DFT results

| formula | space group | system | functional | result |
|---|---|---|---|---|
| K3LiCuSiAs3 | P-6, hexagonal | - | an independent-particle absorption spectrum (r2SCAN, shifted to HSE06's gap) | calculated offset of the absorption edge above Eg 0.90 eV; birefringence (λ = 589 nm) 1.360; refractive index at 589 nm 3.20 |
| YSb3Se6 | Pm, monoclinic | - | MPB, on r2SCAN with the gap of HSE06 | smallest centre-to-centre separation of a waveguide pair at λ = 1310 nm 754 nm |
| CoOs2As4P2(001) surface | P-1, triclinic | spin polarization neglected | DFT-r2SCAN | surface energy per unit area 1.19 J m-2 |
| Sc6IrO12 | R-3 | - | DFT-HSE06 | calculated Eg (direct) 2.13 eV |
| Mg2Ti3O8 | P-1, triclinic | - | PBE0 | atomic volume 10.5 A^3/atom |
| Ni4SiO7 | P63, hexagonal | - | r2SCAN+U | shear modulus 84 GPa; elastic modulus 215 GPa |
| In15As13S3 | R3m | temperature: 300, grain: 50 | Boltzmann equation in PET-MAD, on a structure that the potential relaxed and DFT didn't | direction-averaged κL for 50 nm grains at 300 K from the phonon BTE with an MLIP 1.81 W m⁻¹ K⁻¹ |
| Cu5CoGa2S8 | I-4m2, tetragonal | wavelength: 555, thickness: 200 | r2SCAN, from the optical spectrum | intraband plasma frequency 2.07 eV |
| TlTbTe2 | R-3m | - | PBEsol, with HSE06's band energies | electron mobility along [001] (tetragonal) or [0001] (trigonal or hexagonal) 33 cm2/V·s |
| CdTe | P6422, hexagonal | - | derived from AMSET without the carriers' screening of phonons (r2SCAN's bands fitted to HSE06's, with spin-orbit coupling), and from the phonons' Boltzmann equation (r2SCAN+rVV10) | peak p-type ZT at 600 K with the lattice thermal conductivity scaled from 300 K 0.69 |
| Cd4SiAs4 | P21, monoclinic | temperature: 300 | Boltzmann equation in PET-MAD, on a structure that the potential relaxed and DFT didn't | coherence fraction κC/κL at 300 K (MLIP, BTE) 80.61 %; fractional four-phonon scattering rate Γ4/Γ_tot of heat-carrying phonons at 300 K from the Boltzmann transport equation (BTE) using an ML interatomic potential 19.7 %; Λ50 at 300 K (phonon BTE, MLIP) 1.9 nm; 300 K lattice thermal conductivity (LTC) along a from the Peierls–Boltzmann equation using a machine-learned potential 0.30 W m⁻¹ K⁻¹; MLIP-based phonon thermal conductivity in the b direction at 300 K from Boltzmann transport theory 0.24 W m⁻¹ K⁻¹; lattice thermal conductivity along the c axis at 300 K (BTE, MLIP) 0.29 W m⁻¹ K⁻¹ |
| In2Te4S | P-1, triclinic | - | DFT-HSE06 | calculated Eg (direct) 1.55 eV |